Task: estimate the optPBE-vdW result for the Sc-Ni compound ScNi2 in Fd-3m, cubic.
Answer: wavenumber of the lowest-lying optical phonon at the Brillouin zone centre (negative if imaginary) 97.09 1/cm

Q: What does r2SCAN meta-GGA give for CdSnS in P3m1 (+1.2% biaxial strain in the (0001) plane)?
A: The lattice parameter a is 3.941 Å, the c-axis length is 5.399 Å, the mass density is 6.019 g/cm^3, the average distance from each atom to its closest neighbor is 2.804 Å, the minimum distance from Sn to its nearest neighbors is 2.844 Å and the longest Sn bond length in the first coordination shell is 3.088 Å.